Calculated properties

formula  space group  theory  remark  alloy formation enthalpy from the Pnma parent compounds BiSeI and BiSeCl [meV per atom]
ordered BiSeI₀.₇₅Cl₀.₂₅  Pm  WC  doubtful: it includes the strain energy of another functional's geometry  10.35